Simulation summary

PbI2, 2D sheet by HSE06@PBE → ionization potential 6.88 eV
Sn4Se3Te, sheet, +2.25% biaxial strain in its plane by SCAN+rVV10 → ionization potential 4.80 eV
TiS2, 2D sheet, under an in-plane biaxial strain of +3% by DFT (LDA) → ionization potential 5.99 eV
CdSn5O6, 2D sheet by r2SCAN+rVV10 (remark: doubtful) → ionization potential 5.04 eV
Hf2SSe3, 2D sheet by DFT-PBEsol → ionization potential 5.57 eV
GeSSe, 2D sheet, at the lattice parameters of SnSSe by LDA+SOC (remark: doubtful) → ionization potential 6.89 eV
As5P, 2D sheet by DFT-PBEsol (remark: doubtful) → ionization potential 4.10 eV
ZrSnS2Se2, 2D sheet by r2SCAN+rVV10 (remark: doubtful) → ionization potential 6.44 eV
Ge2SeTe, sheet, -1.5% uniaxial strain along a shortest lattice vector by HSE12s (remark: doubtful) → ionization potential 4.14 eV
W2S3Te, 2D sheet by HSEsol (remark: doubtful) → ionization potential 6.25 eV
ScSb3Se4Te2, 2D sheet, +2% in-plane uniaxial strain perpendicular to the shortest lattice vector by DFT (r2SCAN) (remark: doubtful) → ionization potential 5.87 eV
B2NSb, 2D sheet, under an in-plane biaxial strain of +0.75% by LAK → ionization potential 4.62 eV
MgCl2, sheet by HSE12s → ionization potential 9.40 eV
Sb4S3Se3, sheet, +1% biaxial strain in its plane by DFT (r2SCAN) (remark: doubtful) → ionization potential 5.71 eV
SnSe, 2D sheet, under an in-plane biaxial strain of +6% by DFT (r2SCAN) (remark: doubtful: it relaxed to a cell whose proportions differ from the given one's by over 8%) → ionization potential 5.20 eV
Sn2SeTe, 2D sheet, under an in-plane biaxial strain of -2.4% by r2SCAN-L → ionization potential 3.80 eV
CdBr2, 2D sheet, +1% in-plane uniaxial strain perpendicular to the shortest lattice vector by hybrid DFT (HSE06) → ionization potential 8.00 eV
Sn2PtS6, 2D sheet by rSCAN → ionization potential 6.71 eV
Sb2S3, 2D sheet, uniaxial strain ε_xx = +0.8%, x ∥ shortest lattice vector by TPSS → ionization potential 5.56 eV
InSbGeTe4, sheet by vdW-DF (remark: doubtful) → ionization potential 4.73 eV
ScAlCl6, 2D sheet, under an in-plane biaxial strain of +1.5% by DFT (r2SCAN) → ionization potential 8.48 eV
BiSb3SeTe5, 2D sheet, +1% in-plane uniaxial strain perpendicular to the shortest lattice vector by DFT-PBEsol (remark: doubtful) → ionization potential 5.01 eV
InTe, 2D sheet, at the lattice parameters of InSe by revTPSS → ionization potential 4.85 eV
InGaSSe, 2D sheet, under an in-plane biaxial strain of +1.5% by DFT (r2SCAN) (remark: doubtful) → ionization potential 5.73 eV
Hf2S3Se, 2D sheet by DFT-PBEsol → ionization potential 5.93 eV
GeBiSbTe4, 2D sheet, under an in-plane biaxial strain of +3.6% by hybrid DFT (HSE06) (remark: doubtful) → ionization potential 5.72 eV
CrOCl, sheet, +0.5% uniaxial strain in its plane, at right angles to a shortest lattice vector by PBEsol+U → ionization potential 6.90 eV
WMoS3Se, 2D sheet, +1% in-plane uniaxial strain perpendicular to the shortest lattice vector by revTPSS (remark: doubtful) → ionization potential 5.92 eV
CoCrS2Br2, sheet, +1% uniaxial strain along a shortest lattice vector by DFT-PBEsol → ionization potential 5.62 eV
CuCl2, 2D sheet, +1.2% in-plane uniaxial strain perpendicular to the shortest lattice vector by r2SCAN+D4 → ionization potential 7.11 eV
As4S3Te3, 2D sheet, under an in-plane biaxial strain of -1.5% by DFT (r2SCAN) (remark: doubtful) → ionization potential 5.92 eV
Pb2SeTe, 2D sheet by DFT-PBEsol (remark: doubtful) → ionization potential 4.42 eV